DFT results

We ran r2SCAN+U on Mg₃O₄V (P2/c) (at 600 K) and found that its median free path (heat carriers) is 16 nm, its median speed (heat carriers) is 5.1 km/s and its median lifetime (heat carriers) is 3.3 ps.
When Cs₃N₁₁P₆ (P4₁32) (at 300 K) is calculated with r²SCAN, the median free path (heat carriers) is 21 nm, the median speed (heat carriers) is 2.4 km/s and the median lifetime (heat carriers) is 25 ps.
When Ba₂N₅NbW (Cmc2₁) (at 600 K) is calculated with r²SCAN, the median free path (heat carriers) is 7.1 nm, the median speed (heat carriers) is 2.2 km/s and the median lifetime (heat carriers) is 3.4 ps.
When Sr2TbCu2GaO7 (Ima2) (at 300 K) is calculated with r²SCAN, the median free path (heat carriers) is 14 nm, the median speed (heat carriers) is 2.6 km/s and the median lifetime (heat carriers) is 5.4 ps.
When defect chalcopyrite cadmium indium telluride (I4̄) (at 300 K) is calculated with r2SCAN+rVV10, the median free path (heat carriers) is 54 nm, the median speed (heat carriers) is 1.4 km/s and the median lifetime (heat carriers) is 35 ps.
We ran r²SCAN on zinc(II) selenide (R3m) (at 300 K) and found that its median free path (heat carriers) is 120 nm, its median speed (heat carriers) is 2.2 km/s and its median lifetime (heat carriers) is 50 ps.
We ran r2SCAN+rVV10 on AsTe (P-1) (at 300 K) and found that its median free path (heat carriers) is 11 nm, its median speed (heat carriers) is 1.4 km/s and its median lifetime (heat carriers) is 7.3 ps.
We ran r²SCAN on copper(II) selenate (P2₁/m) (at 600 K) and found that its median free path (heat carriers) is 4.7 nm, its median speed (heat carriers) is 2.5 km/s and its median lifetime (heat carriers) is 1.8 ps.